Simulation summary

At the HSE06 ΔSCF on r2SCAN+rVV10 geometries level, a surface Al atom (bonded to 3 O, and to N of the adsorbate; 0.4 Å above the adsorbate-free surface's top heavy atom) beside intact adsorbed SiMe3(NHSiMe3) on bare α-Al2O3(0001) (coverage 0.73 per nm²) (remark: its lab check passed, but had no case like this) shows a XPS chemical shift of Al 2p3/2 from the substrate component of -0.25 eV.
According to r2SCAN ΔSCF on r2SCAN+rVV10 geometries, an Al atom (bonded to H and N, and to 2 Ru of the surface) of intact adsorbed AlH3(NMe3) on bare RuAl(110) (coverage 1.00 per nm²) (remark: not checked against measurements; partly dissociated, with a bond stretched by over 18%) has a core-level Al 2p3/2 binding-energy shift (relative to Al bonded to 3 H and N in gaseous AlH3(NMe3), after adding the adsorbate-free surface's work function) of -0.97 eV, an initial-state part of the Al 2p3/2 shift (relative to Al bonded to 3 H and N in gaseous AlH3(NMe3), after adding the adsorbate-free surface's work function) of 1.76 eV and a final-state (screening) part of the Al 2p3/2 shift (relative to Al bonded to 3 H and N in gaseous AlH3(NMe3), after adding the adsorbate-free surface's work function) of -2.73 eV.
At the RPBE ΔSCF on r2SCAN+rVV10 geometries level, a surface Al atom (bonded to 6 Ni and 4 Al, and to B of the adsorbate; level with the adsorbate-free surface's top heavy atom; one of 2 alike) beside reacted B2H6 (split into B2H5 (on Al and Ni) and H (on Ni)) on bare NiAl(110) surface (surface coverage 1.08 nm⁻²) (remark: its lab check passed, but had no case like this; other products may be lower) shows a XPS chemical shift of Al 2p3/2 from the substrate component of 0.25 eV.
At the r2SCAN ΔSCF on r2SCAN+rVV10 geometries level, an Al atom (in CH5AlN; bonded to N and C, and to 2 N of the surface) of the adsorbed product of the step N-AlMe2* + NH3 → N-AlMe(NH2)* + CH4 (earlier: AlMe3 monomer binds at N-H and loses Me as CH4) on AlN(10$\bar{1}$0) fully covered with Al-NH$_{2}$ and N-H groups (one NH$_{2}$ per top Al, one H per top N) (surface coverage 1.08 nm⁻²) (remark: not checked against measurements; the product may have lower forms) shows an Al 2p3/2 core-level shift vs. Al bonded to 3 C in gas-phase Al(CH3)3 of -2.00 eV, an initial-state part of the Al 2p3/2 shift (relative to Al bonded to 3 C in gaseous AlMe3) of -0.58 eV and a final-state (screening) part of the Al 2p3/2 shift (relative to Al bonded to 3 C in gaseous AlMe3) of -1.42 eV.
At the HSE06 ΔSCF on r2SCAN+rVV10 geometries level, an Al atom (bonded to 3 C, and to O of the surface) of intact adsorbed AlMe3 on α-cristobalite SiO2(101) with 4.9 single silanols per nm² (coverage 0.61 per nm²) (remark: not checked against measurements) shows an Al 2p3/2 core-level shift vs. Al bonded to 3 C in gas-phase Al(CH3)3 of -1.35 eV.